Calculated properties

Task: estimate the r2SCAN + spin-orbit coupling result for monoclinic barium tetrafluoroborate (C2/m).
Answer: valence spin splitting 0.00 meV, valence spin splitting coefficient α 0.00 eV Å, conduction spin splitting 0.00 meV and conduction spin splitting coefficient α 0.00 eV Å

Q: What does DFT (r2SCAN) give for η-Al2NiOTi3?
A: The net magnetic moment is 0.0 μB per atom.